DFT results

Q: What does DFT-r2SCAN give for Ag with C in solid solution (750 K)?
A: The grain boundary segregation free energy is -0.161 eV, the ΔE_seg (deepest site) is -0.491 eV and the solute misfit volume is 10.594 Å3.

Task: estimate the DFT-r2SCAN result for Co with Zn in solid solution (550 K).
Answer: grain boundary segregation free energy -0.224 eV, ΔE_seg (deepest site) -0.401 eV and solute misfit volume 1.928 Å3

Q: What does DFT-r2SCAN give for Mo with Ni in solid solution (550 K)?
A: The grain boundary segregation free energy is -1.384 eV, the ΔE_seg (deepest site) is -1.748 eV and the solute misfit volume is -4.251 Å3.

Task: estimate the DFT-r2SCAN result for Ta with Pb in solid solution (700 K).
Answer: grain boundary segregation free energy -0.480 eV, ΔE_seg (deepest site) -0.314 eV and solute misfit volume 5.125 Å3

Q: What does DFT-r2SCAN give for Ta with Cl in solid solution (900 K)?
A: The grain boundary segregation free energy is -3.090 eV, the ΔE_seg (deepest site) is -2.806 eV and the solute misfit volume is 18.132 Å3.

Task: estimate the DFT-r2SCAN result for Al with Se in solid solution (600 K).
Answer: grain boundary segregation free energy -0.798 eV, ΔE_seg (deepest site) -1.217 eV and solute misfit volume 5.962 Å3

Task: estimate the DFT-r2SCAN result for O in Al at 850 K.
Answer: grain boundary segregation free energy -0.304 eV, ΔE_seg (deepest site) -0.207 eV and solute misfit volume 9.611 Å3

Task: estimate the DFT-r2SCAN result for Br in Au at 600 K.
Answer: grain boundary segregation free energy -0.566 eV, ΔE_seg (deepest site) -0.760 eV and solute misfit volume 8.765 Å3